Al6As4PSb (C222, No. 21)
functional: PBEsol
remark: doubtful
static dielectric constant: 11.9